Calculated properties

| crystal | case | method | remark | polar displacement of the metal atoms along the metal–oxygen chains [Å] |
|---|---|---|---|---|
| an NbOI2-type monolayer of NbOCl2 | at -2% strain along the metal-oxygen chain axis with the other axis held, relaxed from a polar start | r2SCAN | the same calculation in r2SCAN+rVV10 missed its lab check | 0.043 |
| single HfOBr2 sheet adopting the NbOI2 crystal structure | polar input structure, geometry optimized | LDA | the same calculation in r2SCAN+rVV10 missed its lab check; it has no polar well | 0.000 |
| single TaOCl2 sheet adopting the NbOI2 crystal structure | polar input structure, geometry optimized | r2SCAN | the same calculation in r2SCAN+rVV10 missed its lab check; it has no polar well | 0.000 |